Calculated properties

- Nb₃LaO₉ (space group C2/m): HSE06 calculated band gap 3.3 eV; vs experiment: Nb3LaO9 (perovskite): band gap 3.22 eV
- (202̄1) Au₃Pd₂Ca surface (space group P6/mmm): r2SCAN work function 4.3 eV
- InBi₆Y₁₇O₃₆ (space group P1): HSEsol formation energy -3.0 eV per atom
- karrooite (magnesium dititanate): r2SCAN depth of the self-trapped hole's level 2.06 eV, hole self-trapping energy 0.593 eV
- C₃AsN₃F₈ (space group C2/c): r2SCAN+rVV10 shear modulus 6 GPa, Young's modulus 15 GPa
- InCu₂BTe₄ (space group I4̄): r2SCAN (remark: no self-trapped carrier was found) hole self-trapping energy 0.00 eV
- Ca₈Ge₇PO₂₄ (space group P1̄): r2SCANh magnetic moment 0.0 μB per atom
- Bi₅Au₃Sb (space group P31m): r2SCAN+D4 magnetic moment 0.0 μB per atom
- Mg2Zr5O12 (space group P-1): r2SCAN bulk modulus 184 GPa
- (110) Ni₃Th₃Ge₄ surface (space group I4̄3d), no spin: r2SCAN work function 3.7 eV
- AgOTf (space group R3̄): r2SCAN+rVV10 shear modulus 6 GPa, Young's modulus 16 GPa
- La₃CsO₅ (space group Pnma): HSE06 calculated least direct gap 4.96 eV, calculated band gap with spin-orbit coupling 4.85 eV, density 5.44 g/cm³, energy above competing phases 46 meV/atom
- Sc₃P₂ (space group Pnma): r2SCAN+rVV10 density 3.48 g/cm³, energy above competing phases -22 meV/atom, cohesive energy 5.39 eV/atom, states at Fermi level 0.51 per eV per atom
- Ni₇CaBa₈F₃₂ (space group P1): r2SCAN+U shear modulus 28 GPa, Young's modulus 74 GPa
- β′-molybdic oxide (space group P2₁/c): r2SCAN for the defects, against the other code's G0W0 band edges n-type doping limit below G0W0's conduction-band bottom -0.10 eV
- ordered Ga₀.₅Al₀.₅N (space group P3m1): DD-RSH-CAM with spin-orbit coupling calculated band gap 4.9 eV